Relaxed structures from a DFT study of the gas-phase oxidative addition NbHCp2 + SiH4 → NbH2(SiH3)Cp2

They can include metastable forms and fragments. Learned potentials proposed many of the starting structures.

An intermediate (10 C, 15 H, 1 Nb and 1 Si atoms, triplet), relaxed in ωB97X-D3(BJ):
27
pbc="F F F"
Nb 0.188 0.05 0.032
C -0.47 0.473 2.351
H -0.702 -0.356 3.02
C -1.405 1.231 1.599
H -2.479 1.059 1.55
C -0.675 2.189 0.849
H -1.093 2.919 0.156
C 0.697 2.099 1.226
H 1.508 2.726 0.857
C 0.824 1.039 2.154
H 1.749 0.709 2.625
C -2.173 -0.284 -1.099
H -2.942 0.489 -1.095
C -2.049 -1.335 -0.179
H -2.703 -1.528 0.671
C -0.866 -2.071 -0.498
H -0.516 -2.975 0.001
C -0.303 -1.504 -1.677
H 0.523 -1.915 -2.257
C -1.069 -0.35 -2.005
H -0.903 0.299 -2.865
H 1.489 0.787 -0.973
Si 2.539 -0.59 -1.02
H 1.688 -0.851 0.464
H 2.82 -2.064 -0.979
H 3.714 0.091 -0.411
H 2.607 -0.337 -2.498
